Relaxed structures from a DFT study of these cases:
- tetrakis(ethylmethylamido)hafnium adsorbed on Si0.5Ge0.5(100)-(2×1), with one H on each dimer atom
- the reaction Ge-H* + Hf(NEtMe)4 → Ge-Hf(NEtMe)3* + HNEtMe (Hf(NEtMe)4 = tetrakis(ethylmethylamido)hafnium) on Si0.5Ge0.5(100)-(2×1), with one H on each dimer atom
- the reaction Si-H* + Hf(NEtMe)4 → Si-Hf(NEtMe)3* + HNEtMe (Hf(NEtMe)4 = tetrakis(ethylmethylamido)hafnium) on Si0.5Ge0.5(100)-(2×1), with one H on each dimer atom
- the reaction Si-H* + Hf(NEtMe)4 → Si-NEtMe* + HfH(NEtMe)3 (Hf(NEtMe)4 = tetrakis(ethylmethylamido)hafnium) on Si0.5Ge0.5(100)-(2×1), with one H on each dimer atom

They can include metastable forms and reference structures, such as a clean host or a free molecule. Learned potentials proposed many of the starting structures, and made any amorphous part.

A slab (C12Ge28H56HfN4Si28), relaxed in r2SCAN+rVV10 with the first 32 atoms held:
129
Lattice="11.0667 0 0 0 11.0667 0 0 0 32.5" pbc="T T F"
H 3.598 0.842 6.015
H 9.121 0.841 6.006
H 4.704 1.916 6.021
H 10.257 1.954 6.036
H 0.807 3.582 6.037
H 6.372 3.599 6.017
H 1.93 4.685 6.029
H 7.483 4.721 6.046
H 9.133 6.326 6.044
H 3.584 6.371 6
H 4.724 7.488 6.036
H 10.237 7.505 6.044
H 0.831 9.102 6.049
H 6.342 9.119 6.042
H 1.928 10.234 6.017
H 7.467 10.225 6.018
Ge 2.767 0 6.959
Ge 8.3 0 6.959
Si 0 2.767 6.959
Ge 5.533 2.767 6.959
Ge 2.767 5.533 6.959
Si 8.3 5.533 6.959
Si 0 8.3 6.959
Si 5.533 8.3 6.959
Si 1.383 1.383 8.343
Ge 6.917 1.383 8.343
Si 4.15 4.15 8.343
Ge 9.683 4.15 8.343
Si 1.383 6.917 8.343
Si 6.917 6.917 8.343
Ge 4.15 9.683 8.343
Ge 9.683 9.683 8.343
Si 2.726 2.808 9.677
Si 0.054 5.509 9.701
Ge 5.533 5.532 9.722
Ge 2.754 8.277 9.742
Si 8.258 8.304 9.688
Si 5.546 11.049 9.715
Ge 11.063 0.045 9.76
Ge 8.333 2.741 9.787
Ge 4.119 1.388 10.991
Ge 9.668 6.896 10.977
Si 1.373 4.131 11.14
Si 6.933 4.161 11.061
Si 1.396 9.701 11.053
Si 9.717 1.401 11.229
Ge 4.159 6.915 11.223
Ge 6.901 9.668 11.166
Si 8.284 5.544 12.348
Ge 5.538 2.776 12.376
Ge 11.056 8.316 12.354
Si 2.762 11.061 12.355
Si 0.042 2.767 12.58
Ge 2.733 5.491 12.632
Si 5.532 8.304 12.636
Ge 8.336 11.061 12.627
Si 1.458 1.293 13.83
Ge 9.638 4.242 13.843
Si 6.991 6.839 13.829
Si 4.075 9.776 13.829
Ge 6.835 1.435 13.942
Ge 1.284 6.992 13.94
Si 9.774 9.602 13.884
Ge 4.231 4.071 13.969
Si 4.996 0.444 15.106
Si 6.088 5.078 15.108
Si 10.509 6.059 15.132
Ge 8.79 7.791 15.107
Ge 2.252 8.902 15.124
Si 0.482 10.595 15.052
Ge 3.265 2.166 15.162
Ge 7.796 3.324 15.159
H 3.019 6.136 16.379
H 0.081 10.973 16.436
H 5.343 -0.001 16.489
H 5.784 5.519 16.499
H 10.813 5.665 16.538
H 8.367 8.166 16.537
H 2.863 2.497 16.607
H 8.226 2.997 16.6
H 2.657 8.598 16.576
H 0.496 2.448 16.886
H 2.031 4.756 16.867
C 2.769 5.483 17.217
H 5.725 3.107 17.532
H 3.679 4.94 17.49
H 2.038 0.529 17.736
H 4.669 1.8 18.04
C 0.337 2.668 17.957
H 0.147 3.738 18.054
H 1.302 6.797 18.075
H 7.009 1.134 18.339
H 10.489 2.132 18.255
C 5.373 2.547 18.419
C 2.23 6.287 18.386
H 2.941 7.096 18.635
C 1.679 0.838 18.736
N 1.47 2.274 18.772
H 0.715 0.321 18.872
H 5.917 5.105 18.948
C 6.565 1.833 19.051
H 7.344 2.536 19.349
N 4.657 3.434 19.312
N 1.966 5.466 19.553
H 3.63 0.838 19.715
H 2.828 10.342 19.677
C 2.654 0.346 19.793
Hf 2.685 3.563 19.816
C 5.455 4.555 19.783
H 6.25 1.275 19.936
H 0.345 6.64 20.239
H 4.825 5.269 20.329
H 6.258 4.252 20.467
C 1.31 6.243 20.587
H 2.27 0.527 20.799
H 1.92 7.107 20.896
H 1.129 5.634 21.474
H 0.477 2.838 21.608
N 2.532 3.207 21.811
H 4.568 3.173 22.215
C 1.242 2.886 22.39
C 3.623 3.159 22.768
H 1.258 1.908 22.895
H 0.906 3.629 23.126
H 3.598 2.2 23.312
H 3.673 5.267 23.254
C 3.617 4.308 23.774
H 2.712 4.306 24.383
H 4.471 4.232 24.451

A slab (C12Ge28H56HfN4Si28), relaxed in r2SCAN+rVV10 with the first 32 atoms held:
129
Lattice="11.0667 0 0 0 11.0667 0 0 0 32.5" pbc="T T F"
H 3.598 0.842 6.015
H 9.121 0.841 6.006
H 4.704 1.916 6.021
H 10.257 1.954 6.036
H 0.807 3.582 6.037
H 6.372 3.599 6.017
H 1.93 4.685 6.029
H 7.483 4.721 6.046
H 9.133 6.326 6.044
H 3.584 6.371 6
H 4.724 7.488 6.036
H 10.237 7.505 6.044
H 0.831 9.102 6.049
H 6.342 9.119 6.042
H 1.928 10.234 6.017
H 7.467 10.225 6.018
Ge 2.767 0 6.959
Ge 8.3 0 6.959
Si 0 2.767 6.959
Ge 5.533 2.767 6.959
Ge 2.767 5.533 6.959
Si 8.3 5.533 6.959
Si 0 8.3 6.959
Si 5.533 8.3 6.959
Si 1.383 1.383 8.343
Ge 6.917 1.383 8.343
Si 4.15 4.15 8.343
Ge 9.683 4.15 8.343
Si 1.383 6.917 8.343
Si 6.917 6.917 8.343
Ge 4.15 9.683 8.343
Ge 9.683 9.683 8.343
Si 2.725 2.804 9.674
Si 0.048 5.514 9.702
Ge 5.533 5.536 9.721
Ge 2.753 8.28 9.742
Si 8.256 8.304 9.688
Si 5.551 11.044 9.713
Ge 0 0.044 9.762
Ge 8.335 2.739 9.786
Ge 4.117 1.376 10.982
Ge 9.663 6.903 10.986
Si 1.364 4.126 11.13
Si 6.935 4.163 11.054
Si 1.398 9.702 11.063
Si 9.716 1.396 11.231
Ge 4.164 6.925 11.221
Ge 6.906 9.667 11.173
Ge 5.538 2.769 12.35
Si 8.279 5.543 12.353
Ge 11.047 8.329 12.364
Si 2.777 11.052 12.368
Si 0.037 2.761 12.58
Ge 2.725 5.493 12.6
Si 5.537 8.312 12.648
Ge 8.343 11.057 12.64
Si 1.462 1.287 13.824
Ge 9.633 4.237 13.846
Si 6.987 6.839 13.84
Ge 6.828 1.438 13.926
Ge 4.22 4.072 13.917
Ge 1.285 6.983 13.915
Si 9.781 9.608 13.926
Si 4.088 9.778 13.866
Si 5.002 0.475 15.127
Ge 3.26 2.191 15.14
Ge 7.764 3.335 15.137
Si 6.05 5.069 15.085
Si 10.529 6.046 15.129
Ge 8.8 7.77 15.118
Ge 2.26 8.862 15.125
Si 0.519 10.59 15.075
H 5.374 0.101 16.522
H 5.691 5.434 16.484
H 10.869 5.65 16.528
H 8.372 8.114 16.547
H 0.204 11.01 16.47
H 2.832 2.57 16.566
H 8.14 3.041 16.594
H 5.456 7.841 16.586
H 2.622 8.493 16.571
H 8.828 0.241 16.982
H 6.44 9.07 17.371
C 5.658 8.322 17.546
H 3.244 10.765 17.631
H 9.806 9.278 17.831
H 7.627 1.103 17.931
H 9.787 2.352 17.868
H 4.75 8.842 17.856
C 8.573 0.556 18.012
H 6.947 6.719 18.189
C 9.658 1.496 18.533
C 2.832 0.04 18.583
H 10.624 0.993 18.603
H 2.781 1.13 18.556
C 6.092 7.299 18.583
H 5.28 6.567 18.729
H 1.81 10.729 18.666
N 8.363 10.455 18.845
H 5.032 1.887 18.864
C 9.5 9.55 18.852
H 9.244 8.62 19.374
H 10.383 9.97 19.355
H 9.395 1.866 19.527
N 5.074 10.988 19.705
C 5.301 1.351 19.786
H 3.622 9.515 19.799
C 3.676 10.608 19.752
N 6.438 7.91 19.853
H 6.366 1.562 19.967
Hf 6.785 9.922 20.029
H 7.544 6.239 20.545
H 4.744 1.81 20.618
H 3.218 10.977 20.687
C 6.723 6.905 20.856
H 5.847 6.266 21.045
H 9.441 10.491 21.388
H 7.012 7.372 21.799
N 7.439 10.156 21.952
H 4.995 8.958 22.247
C 8.832 10.39 22.287
H 4.733 10.7 22.395
H 8.954 0.245 22.876
H 9.248 9.567 22.889
C 5.165 9.829 22.888
C 6.645 10.034 23.16
H 7.025 9.192 23.763
H 4.626 9.662 23.822
H 6.777 10.931 23.789

A slab (C12Ge28H56HfN4Si28), relaxed in r2SCAN+rVV10 with the first 32 atoms held:
129
Lattice="11.0667 0 0 0 11.0667 0 0 0 32.5" pbc="T T F"
H 3.598 0.842 6.015
H 9.121 0.841 6.006
H 4.704 1.916 6.021
H 10.257 1.954 6.036
H 0.807 3.582 6.037
H 6.372 3.599 6.017
H 1.93 4.685 6.029
H 7.483 4.721 6.046
H 9.133 6.326 6.044
H 3.584 6.371 6
H 4.724 7.488 6.036
H 10.237 7.505 6.044
H 0.831 9.102 6.049
H 6.342 9.119 6.042
H 1.928 10.234 6.017
H 7.467 10.225 6.018
Ge 2.767 0 6.959
Ge 8.3 0 6.959
Si 0 2.767 6.959
Ge 5.533 2.767 6.959
Ge 2.767 5.533 6.959
Si 8.3 5.533 6.959
Si 0 8.3 6.959
Si 5.533 8.3 6.959
Si 1.383 1.383 8.343
Ge 6.917 1.383 8.343
Si 4.15 4.15 8.343
Ge 9.683 4.15 8.343
Si 1.383 6.917 8.343
Si 6.917 6.917 8.343
Ge 4.15 9.683 8.343
Ge 9.683 9.683 8.343
Si 2.726 2.806 9.675
Si 0.05 5.512 9.703
Ge 5.532 5.534 9.719
Ge 2.752 8.281 9.742
Si 8.258 8.305 9.689
Si 5.549 11.047 9.716
Ge 11.062 0.044 9.76
Ge 8.335 2.738 9.785
Ge 4.117 1.383 10.99
Ge 9.667 6.903 10.985
Si 1.366 4.125 11.134
Si 6.933 4.16 11.053
Si 1.393 9.703 11.057
Si 9.712 1.391 11.231
Ge 4.165 6.924 11.218
Ge 6.908 9.67 11.173
Si 8.274 5.546 12.345
Ge 5.547 2.768 12.364
Ge 11.054 8.325 12.366
Si 2.761 11.06 12.361
Si 0.034 2.756 12.576
Ge 2.731 5.495 12.604
Si 5.538 8.311 12.641
Ge 8.341 11.056 12.652
Si 1.448 1.286 13.835
Ge 9.626 4.234 13.827
Si 6.992 6.842 13.839
Si 4.077 9.777 13.836
Ge 4.231 4.082 13.924
Ge 1.293 6.983 13.924
Si 9.784 9.6 13.926
Ge 6.828 1.435 13.955
Si 4.974 0.463 15.114
Ge 3.257 2.198 15.128
Si 6.058 5.086 15.102
Si 10.53 6.029 15.11
Ge 8.807 7.763 15.122
Ge 2.272 8.869 15.13
Si 0.513 10.579 15.089
Ge 7.774 3.343 15.155
H 7.968 10.607 16.384
H 5.279 0.048 16.513
H 5.711 5.497 16.496
H 10.875 5.588 16.49
H 0.171 10.965 16.49
H 2.861 2.585 16.559
H 8.196 3.052 16.604
H 8.397 8.116 16.558
H 2.685 8.529 16.572
H 9.146 0.631 17.134
C 8.216 0.087 17.312
H 7.415 0.828 17.46
H 1.036 1.908 17.7
H 6.741 9.123 17.694
H 10.226 7.734 17.923
H 0.883 7.412 18.085
H 1.876 10.62 18.219
H 3.126 0.803 18.317
H 9.893 2.684 18.263
N 8.336 10.251 18.439
C 1.137 1.523 18.73
H 10.558 5.436 18.726
C 11.016 7.553 18.657
C 7.078 9.558 18.651
C 2.199 0.442 18.767
H 6.289 10.276 18.939
N 10.91 1.072 19.195
C 9.969 2.177 19.239
H 1.471 2.383 19.333
C 10.707 6.265 19.42
H 7.927 7.719 19.396
H 8.955 1.832 19.485
N 0.057 8.733 19.494
C 7.178 8.459 19.691
Hf 9.974 10.393 19.684
H 2.419 0.145 19.794
H 6.221 7.945 19.802
H 2.13 8.557 19.911
H 10.249 2.934 19.986
H 9.797 6.38 20.015
H 0.452 5.986 20.094
C 1.167 8.675 20.43
H 7.458 8.866 20.664
H 1.226 9.603 21.011
H 1.069 7.856 21.155
H 8.951 1.422 21.7
N 9.42 10.44 21.658
H 9.593 8.378 21.866
C 9.008 0.565 22.374
C 9.379 9.249 22.494
H 8.012 0.435 22.825
H 8.357 9.104 22.886
H 9.699 0.843 23.18
H 0.311 9.405 23.322
C 10.354 9.26 23.67
H 10.306 8.311 24.208
H 10.122 10.053 24.382

A slab (C12Ge28H56HfN4Si28), relaxed in r2SCAN+rVV10 with the first 32 atoms held:
129
Lattice="11.0667 0 0 0 11.0667 0 0 0 32.5" pbc="T T F"
H 3.598 0.842 6.015
H 9.121 0.841 6.006
H 4.704 1.916 6.021
H 10.257 1.954 6.036
H 0.807 3.582 6.037
H 6.372 3.599 6.017
H 1.93 4.685 6.029
H 7.483 4.721 6.046
H 9.133 6.326 6.044
H 3.584 6.371 6
H 4.724 7.488 6.036
H 10.237 7.505 6.044
H 0.831 9.102 6.049
H 6.342 9.119 6.042
H 1.928 10.234 6.017
H 7.467 10.225 6.018
Ge 2.767 0 6.959
Ge 8.3 0 6.959
Si 0 2.767 6.959
Ge 5.533 2.767 6.959
Ge 2.767 5.533 6.959
Si 8.3 5.533 6.959
Si 0 8.3 6.959
Si 5.533 8.3 6.959
Si 1.383 1.383 8.343
Ge 6.917 1.383 8.343
Si 4.15 4.15 8.343
Ge 9.683 4.15 8.343
Si 1.383 6.917 8.343
Si 6.917 6.917 8.343
Ge 4.15 9.683 8.343
Ge 9.683 9.683 8.343
Si 2.725 2.809 9.678
Si 0.048 5.514 9.708
Ge 5.535 5.53 9.722
Ge 2.766 8.265 9.737
Si 8.256 8.299 9.688
Si 5.544 11.055 9.724
Ge 11.061 0.048 9.752
Ge 8.329 2.745 9.783
Ge 4.133 1.415 11.007
Ge 9.651 6.893 10.995
Si 1.405 9.7 11.024
Si 1.376 4.137 11.138
Si 6.931 4.16 11.065
Si 9.709 1.401 11.217
Ge 4.159 6.898 11.23
Ge 6.895 9.651 11.168
Ge 0 8.328 12.328
Si 2.767 11.056 12.327
Ge 5.545 2.81 12.417
Si 8.261 5.535 12.378
Si 0.03 2.773 12.56
Ge 2.773 5.447 12.65
Ge 8.331 11.054 12.607
Si 5.534 8.279 12.652
Si 1.46 1.298 13.776
Si 4.064 9.765 13.815
Ge 6.833 1.407 13.933
Ge 9.613 4.221 13.854
Si 6.997 6.833 13.892
Ge 1.294 6.981 13.886
Si 9.8 9.631 13.856
Ge 4.348 4.151 14.074
Si 0.492 10.631 15.028
Si 4.977 0.436 15.086
Ge 3.26 2.178 15.085
Si 10.533 6.055 15.09
Ge 8.839 7.825 15.07
Ge 2.214 8.906 15.086
Ge 7.778 3.263 15.184
Si 6.234 5.213 15.487
H 3.256 5.984 15.938
H 4.873 7.794 15.916
H 0.141 11.03 16.427
H 5.317 0.003 16.481
H 2.766 2.414 16.531
H 10.916 5.651 16.475
H 8.422 8.243 16.49
H 8.336 2.846 16.561
H 7.384 5.624 16.588
H 2.577 8.616 16.555
H 3.628 4.467 16.736
C 3.691 5.547 16.849
C 5.276 7.385 16.85
N 5.129 5.907 16.897
H 6.331 7.666 16.916
H 5.374 3.033 17.201
H 4.732 7.854 17.673
H 1.824 5.625 17.853
C 2.847 5.955 18.042
H 9.797 7.39 18.021
H 4.625 1.844 18.248
C 5.254 2.733 18.248
H 9.486 5.687 18.245
H 2.811 7.036 18.189
H 7.143 1.715 18.272
Hf 6.648 5.489 18.621
C 9.411 6.659 18.748
H 9.267 2.678 18.837
H 4.704 3.518 18.781
C 6.601 2.454 18.883
H 8.327 9.01 18.924
N 7.404 3.656 19.028
H 3.205 5.488 18.958
N 8.01 6.933 19.029
C 8.717 3.317 19.542
C 7.799 8.27 19.544
H 6.741 8.532 19.532
H 9.315 4.206 19.732
H 0.255 6.351 19.718
H 4.819 7.724 19.738
H 6.457 1.988 19.873
C 10.312 6.673 19.981
N 5.372 5.744 20.209
H 10.386 7.677 20.401
H 8.632 2.766 20.49
C 4.724 6.997 20.546
H 8.151 8.39 20.576
H 3.456 3.729 20.662
H 3.648 6.884 20.73
H 9.927 6.013 20.762
H 5.917 3.943 21.104
C 5.249 4.784 21.304
H 5.168 7.445 21.448
C 3.837 4.251 21.543
H 3.133 5.045 21.795
H 5.611 5.253 22.233
H 3.843 3.543 22.375

A slab (C12Ge28H56HfN4Si28), relaxed in r2SCAN+rVV10 with the first 32 atoms held:
129
Lattice="11.0667 0 0 0 11.0667 0 0 0 32.5" pbc="T T F"
H 3.598 0.842 6.015
H 9.121 0.841 6.006
H 4.704 1.916 6.021
H 10.257 1.954 6.036
H 0.807 3.582 6.037
H 6.372 3.599 6.017
H 1.93 4.685 6.029
H 7.483 4.721 6.046
H 9.133 6.326 6.044
H 3.584 6.371 6
H 4.724 7.488 6.036
H 10.237 7.505 6.044
H 0.831 9.102 6.049
H 6.342 9.119 6.042
H 1.928 10.234 6.017
H 7.467 10.225 6.018
Ge 2.767 0 6.959
Ge 8.3 0 6.959
Si 0 2.767 6.959
Ge 5.533 2.767 6.959
Ge 2.767 5.533 6.959
Si 8.3 5.533 6.959
Si 0 8.3 6.959
Si 5.533 8.3 6.959
Si 1.383 1.383 8.343
Ge 6.917 1.383 8.343
Si 4.15 4.15 8.343
Ge 9.683 4.15 8.343
Si 1.383 6.917 8.343
Si 6.917 6.917 8.343
Ge 4.15 9.683 8.343
Ge 9.683 9.683 8.343
Ge 11.058 0.051 9.75
Si 2.727 2.81 9.673
Si 0.039 5.518 9.712
Ge 5.541 5.526 9.721
Ge 2.768 8.267 9.738
Si 8.254 8.303 9.692
Si 5.548 11.046 9.717
Ge 8.33 2.746 9.786
Ge 4.126 1.396 10.987
Ge 9.629 6.884 11.008
Si 1.397 9.701 11.018
Si 1.376 4.136 11.132
Si 6.94 4.165 11.074
Si 9.713 1.404 11.222
Ge 4.186 6.914 11.225
Ge 6.895 9.657 11.176
Ge 11.058 8.327 12.318
Si 2.756 11.058 12.319
Ge 5.556 2.773 12.384
Si 8.242 5.541 12.421
Ge 8.33 0 12.62
Si 0.039 2.775 12.563
Ge 2.759 5.483 12.617
Si 5.569 8.266 12.67
Si 1.446 1.286 13.787
Si 4.073 9.766 13.774
Ge 9.649 4.232 13.861
Ge 1.3 7.004 13.884
Si 9.783 9.61 13.852
Ge 6.849 1.445 13.962
Ge 4.249 4.056 13.975
Si 6.929 6.756 13.98
Si 0.474 10.614 15.025
Si 4.983 0.42 15.061
Ge 3.246 2.142 15.118
Si 10.561 6.063 15.102
Ge 8.834 7.789 15.066
Ge 2.232 8.929 15.07
Ge 7.823 3.332 15.206
Si 5.93 4.981 15.46
H 3.363 6.262 15.732
H 5.173 8.051 15.977
H 0.135 11.012 16.425
H 5.284 10.966 16.424
H 10.937 5.689 16.502
H 8.559 8.255 16.511
H 2.593 8.638 16.537
H 2.824 2.461 16.569
H 8.318 2.864 16.591
H 5.526 3.89 16.676
C 3.731 5.94 16.714
N 5.199 6.099 16.811
H 6.665 7.566 16.778
H 3.448 4.892 16.856
C 5.58 7.526 16.853
H 5.347 1.996 17.513
H 8.449 5.159 17.476
H 3.22 6.54 17.465
H 6.74 1.014 17.928
H 9.061 6.681 18.125
C 5.165 8.252 18.121
H 5.63 9.239 18.124
H 4.087 8.403 18.196
C 5.978 1.688 18.353
C 8.662 5.699 18.409
Hf 5.889 4.74 18.581
H 4.64 0.063 18.861
N 6.622 2.868 18.908
H 9.462 5.136 18.908
H 5.515 7.722 19.01
H 8.522 1.961 19.085
N 7.461 5.826 19.216
C 5.103 0.925 19.345
H 3.424 6.447 19.302
H 4.302 1.569 19.716
C 7.793 2.521 19.69
H 8.281 3.419 20.068
N 4.551 4.891 20.11
H 8.07 7.632 20.083
H 5.675 0.563 20.202
C 3.459 5.852 20.215
H 2.5 5.311 20.267
C 7.65 6.661 20.391
H 7.543 1.894 20.558
H 6.669 6.862 20.828
H 5.342 3.237 21.132
H 9.542 5.82 21.074
C 4.595 4.016 21.275
H 2.731 7.539 21.344
H 3.621 3.531 21.442
C 3.548 6.816 21.395
H 4.49 7.368 21.378
C 8.545 6.04 21.46
H 8.108 5.109 21.828
H 4.85 4.563 22.19
H 8.66 6.722 22.304
H 3.472 6.301 22.353

A slab (C12Ge28H56HfN4Si28), relaxed in r2SCAN+rVV10 with the first 32 atoms held:
129
Lattice="11.0667 0 0 0 11.0667 0 0 0 32.5" pbc="T T F"
H 3.598 0.842 6.015
H 9.121 0.841 6.006
H 4.704 1.916 6.021
H 10.257 1.954 6.036
H 0.807 3.582 6.037
H 6.372 3.599 6.017
H 1.93 4.685 6.029
H 7.483 4.721 6.046
H 9.133 6.326 6.044
H 3.584 6.371 6
H 4.724 7.488 6.036
H 10.237 7.505 6.044
H 0.831 9.102 6.049
H 6.342 9.119 6.042
H 1.928 10.234 6.017
H 7.467 10.225 6.018
Ge 2.767 0 6.959
Ge 8.3 0 6.959
Si 0 2.767 6.959
Ge 5.533 2.767 6.959
Ge 2.767 5.533 6.959
Si 8.3 5.533 6.959
Si 0 8.3 6.959
Si 5.533 8.3 6.959
Si 1.383 1.383 8.343
Ge 6.917 1.383 8.343
Si 4.15 4.15 8.343
Ge 9.683 4.15 8.343
Si 1.383 6.917 8.343
Si 6.917 6.917 8.343
Ge 4.15 9.683 8.343
Ge 9.683 9.683 8.343
Si 2.723 2.809 9.674
Si 0.052 5.512 9.702
Ge 5.533 5.533 9.722
Ge 2.751 8.279 9.743
Si 8.26 8.302 9.688
Si 5.549 11.048 9.713
Ge 11.064 0.045 9.762
Ge 8.334 2.739 9.786
Ge 4.116 1.387 10.98
Ge 9.668 6.898 10.986
Si 1.367 4.128 11.138
Si 6.934 4.16 11.058
Si 1.393 9.702 11.06
Si 9.718 1.4 11.232
Ge 4.156 6.917 11.221
Ge 6.909 9.668 11.164
Ge 5.533 2.774 12.363
Si 8.285 5.537 12.352
Ge 11.053 8.32 12.369
Si 2.767 11.065 12.352
Si 0.038 2.767 12.587
Ge 2.724 5.491 12.624
Si 5.536 8.306 12.627
Ge 8.342 11.059 12.634
Si 1.461 1.291 13.83
Si 6.987 6.837 13.82
Si 4.086 9.779 13.819
Ge 6.829 1.436 13.927
Ge 9.636 4.241 13.862
Ge 1.28 6.984 13.944
Si 9.777 9.607 13.913
Ge 4.226 4.073 13.951
Si 5 0.449 15.105
Si 6.073 5.08 15.097
Ge 8.778 7.783 15.108
Ge 2.276 8.884 15.107
Si 0.513 10.587 15.066
Ge 3.268 2.171 15.154
Ge 7.772 3.324 15.152
Si 10.508 6.06 15.153
H 3.21 5.69 16.44
H 5.351 0.026 16.494
H 5.76 5.504 16.492
H 8.304 8.143 16.523
H 2.711 8.572 16.546
H 0.168 10.983 16.461
H 2.861 2.501 16.599
H 8.14 2.989 16.605
H 10.821 5.67 16.559
H 0.292 3.338 17.051
C 2.731 5.668 17.423
H 11.005 8.595 17.393
H 2.109 4.772 17.474
H 2.076 6.544 17.478
H 0.397 1.716 17.752
H 9.966 2.634 17.879
C 11.054 2.717 17.898
H 10.021 7.45 18.292
H 8.929 9.657 18.26
H 4.473 6.524 18.36
C 10.645 8.343 18.41
H 1.946 9.519 18.441
H 4.383 4.771 18.465
C 3.771 5.687 18.53
H 9.179 4.753 18.636
C 9.784 9.495 18.92
H 10.347 10.43 18.96
C 0.484 3.296 19.219
H 1.579 3.264 19.24
N 0.701 8.011 19.262
C 1.65 9.101 19.415
N 0.071 4.66 19.487
C 9.702 4.828 19.602
N 3.178 5.786 19.85
H 2.564 8.745 19.905
H 9.412 9.278 19.924
H 0.141 2.633 20.034
H 9.462 5.819 20.011
H 1.26 9.929 20.023
Hf 1.197 6.23 20.138
H 9.255 4.086 20.282
H 4.689 4.689 20.847
H 4.979 6.431 20.766
C 4.19 5.67 20.881
H 3.749 5.793 21.871
H 1.95 3.914 21.974
H 0.92 8.589 21.989
H 0.187 3.83 22.077
N 1.028 6.491 22.158
C 1.093 4.058 22.641
C 0.939 7.812 22.755
C 1.052 5.472 23.191
H 0.026 7.921 23.359
H 1.792 8.012 23.421
H 1.182 3.336 23.454
H 0.171 5.58 23.846
H 1.927 5.635 23.843

A slab (C9Ge28H47HfN3Si28), relaxed in r2SCAN+rVV10 with the first 32 atoms held:
116
Lattice="11.0667 0 0 0 11.0667 0 0 0 32.5" pbc="T T F"
H 3.598 0.842 6.015
H 9.121 0.841 6.006
H 4.704 1.916 6.021
H 10.257 1.954 6.036
H 0.807 3.582 6.037
H 6.372 3.599 6.017
H 1.93 4.685 6.029
H 7.483 4.721 6.046
H 9.133 6.326 6.044
H 3.584 6.371 6
H 4.724 7.488 6.036
H 10.237 7.505 6.044
H 0.831 9.102 6.049
H 6.342 9.119 6.042
H 1.928 10.234 6.017
H 7.467 10.225 6.018
Ge 2.767 0 6.959
Ge 8.3 0 6.959
Si 0 2.767 6.959
Ge 5.533 2.767 6.959
Ge 2.767 5.533 6.959
Si 8.3 5.533 6.959
Si 0 8.3 6.959
Si 5.533 8.3 6.959
Si 1.383 1.383 8.343
Ge 6.917 1.383 8.343
Si 4.15 4.15 8.343
Ge 9.683 4.15 8.343
Si 1.383 6.917 8.343
Si 6.917 6.917 8.343
Ge 4.15 9.683 8.343
Ge 9.683 9.683 8.343
Si 2.722 2.807 9.678
Si 0.051 5.514 9.701
Ge 5.537 5.531 9.719
Ge 2.754 8.275 9.738
Si 8.26 8.302 9.695
Si 5.553 11.048 9.712
Ge 11.06 0.049 9.759
Ge 8.33 2.739 9.787
Ge 4.129 1.389 10.981
Ge 9.665 6.89 10.993
Si 1.392 9.701 11.044
Si 1.357 4.128 11.138
Si 6.931 4.16 11.062
Si 9.709 1.396 11.234
Ge 4.167 6.918 11.215
Ge 6.912 9.678 11.175
Si 2.778 11.05 12.329
Ge 5.538 2.779 12.378
Si 8.288 5.52 12.365
Ge 11.047 8.333 12.357
Si 0.014 2.771 12.587
Ge 2.732 5.491 12.604
Si 5.546 8.304 12.63
Ge 8.328 0.013 12.662
Si 1.464 1.288 13.775
Si 6.999 6.832 13.822
Si 4.091 9.776 13.818
Ge 9.583 4.199 13.904
Ge 1.29 6.989 13.903
Si 9.78 9.616 13.919
Ge 6.852 1.503 13.976
Ge 4.23 4.092 13.952
Si 0.54 10.597 15.033
Si 4.996 0.467 15.083
Ge 3.246 2.174 15.114
Si 6.092 5.076 15.099
Si 10.539 6.035 15.104
Ge 8.808 7.766 15.108
Ge 2.278 8.873 15.102
Ge 7.806 3.302 15.402
H 5.682 5.629 16.427
H 0.253 11.056 16.421
H 5.304 0.031 16.479
H 2.761 2.476 16.546
H 10.918 5.652 16.495
H 8.365 8.107 16.543
H 2.666 8.545 16.558
H 7.8 11.031 16.944
H 9.448 10.473 17.173
C 8.556 10.808 17.711
H 4.35 3.52 17.755
Hf 7.731 2.543 18.11
H 5.871 4.309 18.155
H 10.133 3.893 18.277
H 9.297 6.274 18.32
H 8.179 9.965 18.306
N 8.808 0.908 18.54
H 4.076 1.095 18.472
C 5.162 3.54 18.491
N 5.816 2.243 18.63
H 5.941 10.522 18.553
H 0.496 1.151 18.716
H 0.137 10.489 18.705
H 10.967 6.115 18.882
C 9.93 5.865 19.11
C 4.911 1.25 19.173
C 9.758 4.353 19.207
C 0.061 0.335 19.298
N 8.38 3.923 19.412
H 4.75 3.886 19.45
C 5.583 10.993 19.469
C 9.683 0.649 19.672
H 4.873 10.31 19.939
H 10.396 3.967 20.02
H 6.434 0.062 20.139
H 4.459 1.651 20.095
H 9.668 6.35 20.051
H 0.661 0.195 20.2
H 9.66 1.528 20.323
H 9.274 10.877 20.259
C 7.775 4.435 20.622
H 7.59 5.515 20.578
H 6.821 3.938 20.801
H 8.422 4.247 21.492
